Task: estimate the vdW-DF result for a Sn-on-Ga substitution (Sn_Ga) (next to 4 P) in In5Ga2P5As2 [Cm] (sublattice concentration 1/6) (remark: doubtful: it includes the strain energy of another functional's geometry).
Answer: substitution energy 0.75 eV

Q: What does PET-OMat-S (machine-learned potential) give for a Te-on-S substitution (Te_S) (site 4 of 4) in triclinic TlSbS2 (sublattice concentration 1/16)?
A: The substitution energy is 0.42 eV.

Task: estimate the DFT-LDA result for a Cl-on-As substitution (Cl_As) in WZ GaAs (sublattice concentration 1/24) (remark: doubtful: it includes the strain energy of another functional's geometry).
Answer: substitution energy 1.08 eV

Task: estimate the HSE06 hybrid DFT result for a Si-on-Ga substitution (Si_Ga) (site 2 of 7) in InGa7P5As3 [Pm] (sublattice concentration 1/28) (remark: doubtful: it includes the strain energy of another functional's geometry).
Answer: substitution energy 1.92 eV

Task: estimate the GGA-PBEsol result for a Ca-on-In substitution (Ca_In) in Cu3Au-type Pt3In (sublattice concentration 1/8) (remark: doubtful).
Answer: substitution energy -0.69 eV

Task: estimate the GGA-PBEsol result for P substituting for N (next to 4 Ge) in HfGe5N8 [R-3m] (1 in 16).
Answer: substitution energy 1.92 eV

Q: What does N12 give for a Cu-on-Hg substitution (Cu_Hg) (site 3 of 3) in Hg3Zn3SeTe5 [Pm] (sublattice concentration 1/6) (remark: doubtful: it includes the strain energy of another functional's geometry)?
A: The substitution energy is 0.47 eV.

Q: What does HSE06 hybrid DFT give for Bi substituting for Si in Ti5Ge2Si [Fmmm] (1 in 4)?
A: The substitution energy is 0.86 eV.

Task: estimate the SevenNet-0 (machine-learned potential) result for a Mo-on-Ni substitution (Mo_Ni) in fluorite-type NiSi2 (sublattice concentration 1/16).
Answer: substitution energy 0.54 eV

Q: What does HSE06 hybrid DFT give for a Ta-on-Se substitution (Ta_Se) in CuSeO4 [C2/c] (sublattice concentration 1/6) (remark: doubtful: it includes the strain energy of another functional's geometry)?
A: The substitution energy is -4.52 eV.

Task: estimate the BEEF-vdW result for a P-on-N substitution (P_N) (site 3 of 6) in Nb6WCN6 [Cm] (sublattice concentration 1/12) (remark: doubtful: it includes the strain energy of another functional's geometry).
Answer: substitution energy 2.27 eV

Task: estimate the DFT-LDA result for a Hg-on-Al substitution (Hg_Al) (next to 1 As and 3 P) in Al6P5As [C222] (sublattice concentration 1/24) (remark: doubtful: it includes the strain energy of another functional's geometry).
Answer: substitution energy 2.39 eV